Simulation summary

silicon carbodiimide nitride in Aea2, Y-for-C substitution (Y_C); DD-RSH-CAM; nearest-neighbour Y–N distance, charge state -1 1.97 angstrom; off-center displacement of Y (charge state -1) 1.73 angstrom
β-Si3N4 in P63/m, Y on Si's site; DD-RSH-CAM (remark: this charge state isn't settled); nearest-neighbour Y–N distance, charge state -3 2.11 angstrom; off-center displacement of Y (charge state -3) 0.26 angstrom